Computed values

Compound & Symmetry & Functional & Incompressibility [GPa] \\
\hline
Li3B5O8(OH)2 & P4_12_12 & DFT (r2SCAN) & 77 \\
La3Si4 & Immm & DFT (r2SCAN) & 78 \\